First-principles data

formula	symmetry	system	functional	remark	result
gas-phase abstraction Ni(acac)2 + H → Ni(CH3C(O)CHC(CH2)O)(acac) + H2	-	acac: acetylacetonate	PW6B95-D3(BJ)//ωB97X-D3(BJ)	the same calculation in ωB97M-V missed its lab check on activation energies; a ground state's spin is unsure	activation enthalpy at 298 K (from separated reactants, quartet path) 18.4 kJ/mol
gaseous SbH2Me	-	-	PBE0-D3(BJ)	-	dipole moment 0.76 D; HOMO energy -7.03 eV; calculated HOMO-LUMO gap 6.46 eV; zero-point energy 130.3 kJ/mol; standard entropy at 298 K 284 J/(mol K); harmonic wavenumber of the strongest infrared band 1950 cm-1
TiSi₂ thermal ALD with sequential TiBr₄ and Si₃H₈ pulses on Si-terminated C54-type TiSi₂(111)	-	doses: 10 Pa for 2 s then 100 Pa for 10 s, with 5 s purges	a mean-field microkinetic model on r²SCAN+rVV10//rev-vdW-DF2 (worse than guessing on published processes)	this model missed its lab check; saturation is unsure, as dense layers rebuild the surface; no growth of TiSi2; that may be false, as this functional puts deposition too far uphill; not yet steady	net Si growth per cycle (200 °C) 0.00 atoms/nm²; net Ti growth per cycle (200 °C) 0.00 atoms/nm²
ZnGaInO₄	#10	cobalt substituting for gallium (Co_Ga), Ga and Zn ordered in rows, charge 0, spin 2, about Cs symmetry, nucleus: O with 1 Co at 1.98 Å and 3 In at 2.20 to 2.22 Å, 1.98 Å from the atom with the most spin	HSE	-	isotropic ¹⁷O hyperfine coupling a -15.6 MHz; axial ¹⁷O hyperfine coupling b (A∥ = a + 2b) -3.70 MHz; quadrupole coupling eQVzz/h of ¹⁷O -0.91 MHz; field-gradient asymmetry η 0.37; net spin on the atom (in its Voronoi cell) 0.115 electrons; net s spin on the atom (in its PAW sphere) 0.008 electrons
amorphous indium zinc oxide with an atomic In:Zn ratio of 5:1	-	O atom (bonded to 3 In and 1 Zn; 2.84 Å from the defect) at interstitial H (charge -1; as H on metal; nearest metals In at 1.9 Å, In at 2.3 Å, Zn at 2.6 Å, Zn at 2.9 Å and In at 3.2 Å)	HSE06 on r²SCAN geometries	such values missed their lab check; a learned potential made the glass; usually not the lowest form at this charge	quadrupole coupling C_Q of ¹⁷O -2.71 MHz
cleavage of the Si–O bond by aqueous HF₂⁻ in the Si(OSiH₃)₃-OH cluster model of SiO₂	-	3 additional explicit water molecules, 1 M etchant, associative mechanism	ωB97M-V/SMD//B3LYP-D4	this method missed its lab check	electronic energy of the reactant complex relative to the separated reactants -47.3 kJ/mol; electronic energy of the first transition state relative to the separated reactants (Si-F forms and 2 H transfers) -29.0 kJ/mol; electronic energy of the first intermediate relative to the separated reactants (adduct) -50.9 kJ/mol; electronic energy of the second transition state relative to the separated reactants (2 H transfers) -27.2 kJ/mol; electronic energy of the second intermediate relative to the separated reactants (adduct) -45.9 kJ/mol; electronic energy of the third transition state relative to the separated reactants (Si-O breaks) -33.1 kJ/mol
In₂O₃ in the amorphous phase	-	O atom (bonded to 4 In; 3.77 Å from the defect) at interstitial H (charge +1; as a hydroxyl; nearest metals In at 2.6 Å, In at 2.6 Å, In at 2.8 Å, In at 2.8 Å and In at 3.5 Å)	LAK on r²SCAN geometries	such values missed their lab check; a learned potential made the glass	quadrupole coupling C_Q of ¹⁷O 2.16 MHz
amorphous InGaZnO_x (In/Ga/Zn molar ratio 1/2/1)	-	O atom (neighbours Zn at 1.90 Å (which has 5 O), Zn at 1.96 Å (4 O), In at 2.11 Å (6 O), In at 2.33 Å (5 O); 2.55 Å from the defect) at an O vacancy holding two H (charge 0; as two H on metals; the missing O was bonded to 1 In, 2 Ga and 1 Zn; nearest metals Zn at 1.9 Å, Ga at 2.0 Å, In at 2.2 Å, Ga at 3.0 Å and Ga at 3.2 Å)	r²SCAN	such values missed their lab check; a learned potential made the glass; includes a lasting rearrangement of the glass	quadrupole coupling C_Q of ¹⁷O 1.95 MHz; field-gradient asymmetry η 0.74
phosphosilicate glass with one P to eight Si (modelled as Si32P4O74)	-	reaction Si-O + H2O → Si-OH + H-O of one molecule with one Si-O bond, at one 1.62 Å bond picked as typical, with the attacked Si bonded to 4 O, and the leaving O to 2 Si at an angle of 148° to the bond, at the transition state	r²SCAN+rVV10	the glass is a bond-switching model	imaginary wavenumber with the rest of the glass held still 443 cm-1; distance from the attacked Si to the leaving O 1.93 Å; distance from the attacked Si to the molecule's O 1.80 Å; distance from the molecule's O to the transferred H 1.35 Å; distance from the leaving O to the transferred H 1.09 Å
loss of chlorine from SiCl₃OCH(CH₂N(CH₃)₂)(CH₃)* to form SiCl₂OCH(CH₂N(CH₃)₂)(CH₃)* and Cl* on the Si-terminated (111) facet of NiSi₂	-	-	harmonic transition-state theory on rev-vdW-DF2	this method missed its lab check on barriers	log10 of the forward rate constant in s⁻¹ (200 °C) 6.4; log10 of the forward rate constant in s⁻¹ (300 °C) 7.4; log10 of the forward rate constant in s⁻¹ (400 °C) 8.1; log10 of the backward rate constant in s⁻¹ (300 °C, per site at unit coverages) -0.6; log10 of the reaction probability per collision from the gas (300 °C) -2.1
clean RuAl(110)	-	C atom (in C5CrO5; bonded to O and Cr; one of 2 alike) of reacted Cr(CO)6 (split into C5CrO5 (on Al and Ru) and CO (on Al and Ru)), adsorption density 1.00 nm⁻²	r²SCAN on r²SCAN+rVV10 geometries	other products may be lower	Bader charge of C (ground state) 0.95 e; Bader charge of C (with the core hole, counting its charge) 0.34 e; adsorbate's gain of Bader electrons with the core hole (which overstates the charge transfer) 0.93; range of the initial-state C 1s shifts over the like atoms (highest less lowest) 0.07 eV
gaseous AsF5	-	name: arsenic pentafluoride	ωB97M-V//ωB97X-D3(BJ)	not checked against measurements	adiabatic ionization energy (the cation is in loosely held pieces) 13.57 eV; vertical electron affinity 0.68 eV; adiabatic electron affinity 2.73 eV; anion vertical detachment energy 4.48 eV
gaseous 2-C5F8	-	name: octafluoro-2-pentyne	ωB97M-V//ωB97X-D3(BJ)	-	C 2p share of the extra electron's orbital in the relaxed anion 71 %; C 2s share of the extra electron's orbital in the relaxed anion 15 %; share of the extra electron's orbital in the relaxed anion that lies outside the free atoms' occupied shells 10 %; root-mean-square radius of the extra electron's orbital in the relaxed anion 1.7 Å
reaction SiHF₂* → SiF₂* + H* on Ru/Si-terminated CsCl-type RuSi(110)	-	-	harmonic transition-state theory on rev-vdW-DF2	this method missed its lab check on barriers	log10 of the forward rate constant in s⁻¹ (200 °C) 9.2; log10 of the forward rate constant in s⁻¹ (300 °C) 10.0; log10 of the forward rate constant in s⁻¹ (400 °C) 10.6; log10 of the backward rate constant in s⁻¹ (300 °C, per site at unit coverages) 10.7
gaseous GaH3(SMe2)⁻	-	doublet, in loosely held pieces, anion of: (dimethyl sulfide)trihydridogallium	ωB97X-D3(BJ)	the ion is at best metastable	shortest Ga-H distance 1.613 Å; Ga-S distance 4.920 Å
surface reaction H₂O(ads) + O(ads) → 2 OH(ads) on Co/Si-terminated CoSi(100)	-	-	rev-vdW-DF2	this method missed its lab check; a lower minimum lies just before the saddle	activation barrier from the separately adsorbed reactants 0.04 eV
amorphous indium gallium oxide with an atomic In:Ga ratio of 3:1	-	Ga atom (bonded to 4 O; 3.14 Å from the defect) at interstitial H (charge -1; as H on metal; nearest metals In at 1.8 Å, In at 1.9 Å, Ga at 3.1 Å, In at 3.2 Å and In at 3.4 Å)	r²SCAN	not checked against measurements; a learned potential made the glass; usually not the lowest form at this charge; includes a lasting rearrangement of the glass; without the cell's charged background, about 0.2 eV higher per unit of positive charge; with the core hole its sign may differ	initial-state Ga 1s binding-energy shift (relative to its element's mean in the defect-free film) -0.33 eV; initial-state Ga 1s binding-energy shift (relative to the same atom without the defect) -0.12 eV
amorphous indium zinc oxide with an atomic In:Zn ratio of 2:1	-	In atom (bonded to 5 O; 3.97 Å from the defect) at an O vacancy (charge 0; the missing O was bonded to 3 In; nearest metals In at 1.7 Å, In at 1.8 Å, In at 2.8 Å, In at 3.3 Å and In at 3.7 Å)	r²SCAN	such values missed their lab check, which had only other elements; a learned potential made the glass; the sign means little, as η is near 1	quadrupole coupling C_Q of ¹¹⁵In 205 MHz; field-gradient asymmetry η 0.97
gas-phase dissociative electron attachment e⁻ + GeMe3(dmae) → GeMe2(dmae) + CH3⁻	-	dmae: 2-dimethylaminoethoxo	r²SCAN-D4//ωB97X-D3(BJ)	not checked against measurements	thermochemical threshold energy at 0 K 3.13 eV
gas-phase reaction WF6(PH3) → WF6 + PH3	-	-	CCSD(T)//PBE0-D3(BJ)	a ligand is only loosely held	bond dissociation enthalpy at 298 K 0.7 kJ/mol
anatase TiO2 with 2 N for O and 1 O vacancy in 16 formula units	-	lowest arrangement found, stress-free, space group Pm, the ideal anatase cell's axes a ≤ b	LDA	the same calculation in r2SCAN+rVV10 missed its lab check	soft-mode frequency along a 257 cm-1; soft-mode frequency along b 255 cm-1; soft-mode frequency along c 337 cm-1; soft-mode share of the ionic permittivity along a 0.36; soft-mode share of the ionic permittivity along b 0.40; soft-mode share of the ionic permittivity along c 0.43
Nb	Im-3m	Ru migration by the interstitial mechanism	RPBE on r²SCAN geometries	not checked against measurements; activation energies built on it missed their lab check	migration barrier (in all three dimensions) 0.10 eV
Pd₂Si	#189	O atoms randomly occupying interstitial sites, concentration of 5.8 per 100 host sites	r²SCAN on PBEsol geometries	many defects may have changed form on relaxing; a cell changed shape, which a film might not allow	density of states at the Fermi level 0.26 states/(eV atom)
unimolecular decomposition GeN⁻ → Ge⁻ + N in vacuum	-	parent molecule: germanium mononitride	ωB97M-V//ωB97X-D3(BJ)	not checked against measurements; unsure, as CCSD(T) disagrees	dissociation energy at 0 K 4.91 eV